formula  space group  method  total magnetic moment per atom [μB/atom]
orthorhombic Cu₂CoI₄  Fmm2, no. 42  HLE16  0.00